Computed values

At the r²SCAN+rVV10 level, AuP5Sr8 in I-4, #82 shows an electron effective mass in the ab plane of 5.1 mₑ and a m_e*[001] of 1.3 mₑ.
At the r2SCAN level, germanium (Ge) in P42/mnm, #136 shows an electron effective mass in the ab plane of 0.19 mₑ and a m_e*[001] of 0.22 mₑ. As measured, Ge (Fd-3m) has an electron mass of 0.082 m_e (light electrons (smaller of two masses)) and an electron mass of 1.64 m_e (heavy electrons (larger of two masses)).
At the r2SCAN level, Cl4Cu2Hg in P-42m, #111 shows an electron effective mass in the ab plane of 0.35 mₑ and a m_e*[001] of 0.42 mₑ.
According to r²SCAN+rVV10, C6H8CuIN2 in P21/c, #14 has a b-axis electron effective mass of 2.2 mₑ, an effective mass of electrons at an angle of 5° to the crystallographic a axis of 3.2 mₑ and an electron mass 5° off the ab-plane normal of 5.2 mₑ.